Computed values

At the DFT-PBEsol level, the (10-11) surface plane of Nb7Fe6 μ phase (film thickness 8.4 Å) shows an average DOS within approximately ±0.2 eV of the Fermi level of 1.398 states/eV per atom, a spin polarization around the Fermi energy of -16.40 % and a largest on-site spin moment of 1.728 μ_B. According to DFT-r2SCAN, the (1 0 1) surface plane of Sc3PdAg2 (P4/mmm) (film thickness 9.5 Å) has an average DOS within approximately ±0.2 eV of the Fermi level of 0.833 states/eV per atom. According to DFT-r2SCAN, the (11-20) surface plane of IrNiSi4 (R-3m) (film thickness 7.8 Å) has an average DOS within approximately ±0.2 eV of the Fermi level of 0.366 states/eV per atom. At the DFT-r2SCAN level, the (111) surface of RhNi3 (Pm-3m) (4.1 Å film) shows an average DOS within approximately ±0.2 eV of the Fermi level of 1.086 states/eV per atom, a spin polarization around the Fermi energy of -73.52 % and a largest on-site spin moment of 0.989 μ_B.